First-principles data

α-cristobalite SiO2(101) surface with a coverage of 4.9 F/nm², etch step (*O)3SiF + COF2(g) → (*O)2SiF2 + *OCOF (COF2 breaking the Si-O back bond), 1.63 nm² supercell
functional: HSE06-D3(BJ)//r2SCAN+rVV10
calculated gap of the thin slab with its surface states (before the step): 8.23 eV
highest occupied level of the slab (before the step, relative to vacuum): -10.3 eV
lowest unoccupied level of the slab (before the step, relative to vacuum): -2.07 eV
calculated gap of the thin slab with its surface states (at the transition state): 8.14 eV
calculated gap of the thin slab with its surface states (with the products adsorbed): 7.74 eV

gas-phase EI fragmentation GaH2(NiPr2) + e⁻ → [NiPr2]⁺ (rearrangement ion) + GaH2 + 2e⁻
functional: ωB97M-V//ωB97X-D3(BJ)
remark: not checked against measurements
thermochemical threshold energy at 0 K: 8.45 eV

HfO2 in the tetragonal P42/nmc structure with Sm replacing 6.25% of the cations, charge-balanced by vacancies on 1.56% of the O sites, stress-free, Hf30Sm2O63 SQS supercell, one configuration
functional: HSE
remark: not checked against measurements; the tetragonal cell is distorted, and is tetragonal only on average; 4f levels left out
calculated band gap (counting any defect levels): 6.12 eV

amorphous Al2O3 film surface with an areal OH density of 7.2/nm², reaction nPrCOOH → C4H7O2* + H* (by O-H scission; nPrCOOH = butanoic acid), 1.11 nm² supercell, gas pressure 10 Pa
functional: transition-state theory on rev-vdW-DF2//r2SCAN+rVV10
remark: this method missed its lab check on sticking probabilities; one patch of a glass that a learned potential made; the product can fall back, so it assumes a further step that takes 1 s; the slab has a lower form; with estimated vibrations
log10 of the net rate per site in s⁻¹, ignoring competing reactions (150 °C): -1.2
log10 of the net rate per site in s⁻¹, ignoring competing reactions (250 °C): -2.5
log10 of the net rate per site in s⁻¹, ignoring competing reactions (350 °C): -4.4
log10 of the net rate per site in s⁻¹, ignoring competing reactions (450 °C): -5.8

YMoC2 (space group Pnma), r2SCAN-relaxed structure, b < a < c
functional: r2SCAN+SOC
product ρλ of resistivity and mean free path (constant mean free path, along a): 28.4 ×10⁻¹⁶ Ω m²
product ρλ of resistivity and mean free path (constant mean free path, along b): 16.7 ×10⁻¹⁶ Ω m²
product ρλ of resistivity and mean free path (constant mean free path, along c): 21.1 ×10⁻¹⁶ Ω m²
product ρλ of resistivity and mean free path (constant mean free path, from the conductivity's mean over directions): 21.1 ×10⁻¹⁶ Ω m²

hexagonal La2O3 (space group P-3m1), vacant O site neighboring a vacant O site, charge -3, spin 3/2, on the O site with 4 La at a mean 2.39 Å and the O site with 4 La at a mean 2.39 Å, about C2h symmetry, nucleus: La with 7 O at 2.37 to 2.78 Å, 3.8 Å from the atom with the most spin, mean of 2 alike
functional: PBEsol on HSE06 geometries
remark: hardly checked against measurements for such a metal; the ground state is unsure; the orbital term is left out, and may be large; the isotropic part lacks core polarization
isotropic ¹³⁹La hyperfine coupling a: -18.2 MHz
axial ¹³⁹La hyperfine coupling b (A∥ = a + 2b): -1.45 MHz

two-atom system of uncharged Be and Pb in free space, lowest-energy state found, μ > 0 for Pb(δ+) polarity
functional: scalar-relativistic r2SCAN
dipole moment (1.6 Å apart): 0.02 D
dipole moment (1.8 Å apart): -0.42 D
dipole moment (2 Å apart): -0.65 D
dipole moment (2.2 Å apart): -0.71 D

gas-phase dissociation Rh(acac)(C2H4)2 → Rh(acac)(C2H4) + C2H4, acac: acetylacetonato
functional: PBE0-D3(BJ)//ωB97X-D3(BJ)
remark: not checked against measurements
bond dissociation energy at 0 K: 1.77 eV

otherwise hydrogen-terminated 4H-SiC(000-1) surface with steps one bilayer high, reaction SiCl2(g) + CH3* → CH2(SiHCl2)* (insertion in a surface bond) at a surface Si atom at a step's edge, with an H-terminated Si neighbour, 2.62 nm² supercell
functional: transition-state theory on RPBE//r2SCAN+rVV10
remark: not checked against measurements
log10 of the rate of crossing the barrier in s⁻¹ (from the gas at 1 Torr, per free site, 1100 °C): -5.6
log10 of the rate of crossing the barrier in s⁻¹ (from the gas at 1 Torr, per free site, 1350 °C): -4.4
log10 of the rate of crossing the barrier in s⁻¹ (from the gas at 1 Torr, per free site, 1600 °C): -3.5

gas-phase ion-pair formation e⁻ + SiCl2(NEt2) → SiCl2⁻ + NEt2⁺ (rearranged) + e⁻
functional: B2GP-PLYP-D3(BJ)//ωB97X-D3(BJ)
remark: not checked against measurements
thermochemical threshold energy at 0 K: 6.23 eV

gaseous Zn(phen)(acac)2, from the crystal with space group Pbcn, 4 formula units per primitive cell
functional: rev-vdW-DF2
dipole moment: 6.39 D
mean Zn-O bond length: 2.071 Å
mean Zn-N bond length: 2.199 Å

I substituting for one Si atom in the top layer of the Ni/Si-terminated NiSi(111) surface, indexed with b < a < c, I off-site after relaxation
functional: r2SCAN+rVV10 on rescaled rev-vdW-DF2 geometries
remark: the same calculation in rev-vdW-DF2 missed its lab check on pure metals
substitution energy (I taken from gaseous HI minus ½ H2, Si returned to solid Si): -0.48 eV
segregation energy (from the like site 4.9 Å deep, negative if this site is favored): -4.24 eV

electron-induced heterolytic cleavage RuO2F → RuOF⁺ + O⁻ in the gas phase
functional: r2SCAN-D4//ωB97X-D3(BJ)
remark: not checked against measurements
thermochemical threshold energy at 0 K: 13.08 eV

NH2- and NH-covered beta-phase Si3N4(0001) (6.0 and 6.0 per nm², respectively), surface N atom (bonded to H and Si, and to Si of the adsorbate; donating an H bond to N; level with the adsorbate-free surface's top heavy atom) beside the adsorbed product of the step N-H* + SiH2(NHtBu)2 → N-SiH2(NHtBu)* + tBuNH2, adsorbed at a surface density of 0.67 × 10¹⁴ per cm²
functional: r2SCAN on r2SCAN+rVV10 geometries
remark: the product may have lower forms
Bader charge of N (ground state): -2.03 e
Bader charge of N (with the core hole, counting its charge): -1.60 e

O vacancy near the amorphous HfO2/amorphous In3GaZn2O8 interface, 0.1 Å into the amorphous HfO2 from interface 1, total charge +1, reaction: H in the O vacancy → the vacancy + H on a nearby anion
functional: r²SCAN
remark: one path at one site in one model; only H's modes are counted; not checked against measurements
zero-point correction to the forward barrier (with hydrogen): -0.067 eV
zero-point correction to the forward barrier (with deuterium): -0.047 eV
zero-point correction to the reverse barrier (with hydrogen): -0.191 eV
zero-point correction to the reverse barrier (with deuterium): -0.135 eV
zero-point correction to the reaction energy (with hydrogen): 0.124 eV
zero-point correction to the reaction energy (with deuterium): 0.088 eV

gaseous benzotriazole, C atom (bonded to N and 2 C; C-N 1.36 Å, C-C 1.39 to 1.41 Å), molecule in vacuo
functional: RPBE ΔSCF on r2SCAN+rVV10 geometries
core-level C 1s binding energy (from the vacuum level, calibrated to one measured line): 291.64 eV
core-level C 1s binding-energy shift (relative to C bonded to 4 H in gaseous CH4): 0.80 eV

amorphous InGaZnO4 of low density (4.75 g/cm³), In atom (bonded to 5 O; 3.21 Å from the defect) at interstitial H (charge +1; as a hydroxyl; nearest metals Ga at 2.5 Å, Ga at 2.5 Å, Zn at 2.6 Å, In at 2.9 Å and In at 3.2 Å)
functional: HSE06 on r2SCAN geometries
remark: such values missed their lab check, which had only other elements; a learned potential made the glass; the structure isn't a minimum in HSE06
quadrupole coupling C_Q of ¹¹⁵In: 137 MHz

I atom loss from gaseous PI2 to form PI
functional: ωB97M-V//ωB97X-D3(BJ)
remark: not checked against measurements
bond dissociation energy at 0 K: 1.97 eV

gas-phase dissociative ionization e⁻ + HfCl2(OMe) → HfCl2 + OCH3⁺ (rearranged) + 2 e⁻
functional: PBE0-D3(BJ)//ωB97X-D3(BJ)
remark: not checked against measurements
thermochemical threshold energy at 0 K: 12.55 eV

gas-phase dissociative ionization e⁻ + GeMe2(vinyl) → GeMe2 + C2H3⁺ + 2 e⁻
functional: CCSD(T)//ωB97X-D3(BJ)
remark: not checked against measurements; a structure keeps a stray imaginary mode
thermochemical threshold energy at 0 K: 11.10 eV

CH3Cl* → CH3* + Cl* step on the Si-terminated PtSi(011) slab (axes b < a < c)
functional: harmonic transition-state theory on optB88-vdW//rev-vdW-DF2
remark: the same calculation in rev-vdW-DF2 missed its lab check on barriers
log10 of the forward rate constant in s⁻¹ (200 °C): 8.0
log10 of the forward rate constant in s⁻¹ (300 °C): 8.8
log10 of the forward rate constant in s⁻¹ (400 °C): 9.3
log10 of the backward rate constant in s⁻¹ (300 °C, per site at unit coverages): -13.4
log10 of the reaction probability per collision from the gas (300 °C): -3.0

CuAl (space group C2/m), migration of a lattice Al atom into a neighboring V_Al site, Al(4i) → equivalent Al(4i), d = 2.9 Å, jump vector (0.25, 0, 0.01) in units of a, b, c, β = 125°, nearest neighbor Cu at 2.50 Å
functional: r²SCAN
remark: not checked against measurements
energy barrier: 0.78 eV

CH3O on Ru(10-11), 0.93 nm² surface supercell
functional: rev-vdW-DF2
mean formation energy per adsorbate (1.1 per nm², against CH4(g), H2O(g) and H2(g)): 0.07 eV
mean formation energy per adsorbate (3.2 per nm², against CH4(g), H2O(g) and H2(g)): 0.27 eV
mean formation energy per adsorbate (4.3 per nm², against CH4(g), H2O(g) and H2(g)): 0.33 eV
mean formation energy per adsorbate (6.5 per nm², against CH4(g), H2O(g) and H2(g)): 0.36 eV
mean formation energy per adsorbate (7.6 per nm², against CH4(g), H2O(g) and H2(g)): 0.44 eV
mean formation energy per adsorbate (8.6 per nm², against CH4(g), H2O(g) and H2(g)): 0.51 eV

the reaction Mo(N(CH3)2)(NH)* + H* → Mo(NH)* + HN(CH3)2* on Mo/N-terminated β-Mo2N(001)
functional: r2SCAN+rVV10//rev-vdW-DF2
remark: the same calculation in rev-vdW-DF2 missed its lab check; the saddle is only one stage's, and another may be higher; a much lower path may exist; DFT didn't follow the whole path
activation barrier from the separately adsorbed reactants: 2.12 eV